Simulation summary

## amorphous Ga-Zn-O with Ga:Zn = 2:1, Ga atom (bonded to 4 O; 3.41 Å from the defect) at an O vacancy holding one H (charge +1; as H on metal; the missing O was bonded to 2 Ga and 1 Zn; nearest metals Ga at 1.8 Å, Zn at 2.1 Å, Ga at 2.7 Å, Ga at 3.6 Å and Ga at 3.6 Å)
DFT (r2SCAN) results
remark: such values missed their lab check; a learned potential made the glass
quadrupole interaction constant C_Q of the ⁷¹Ga nucleus: -11.4 MHz
EFG asymmetry parameter η: 0.56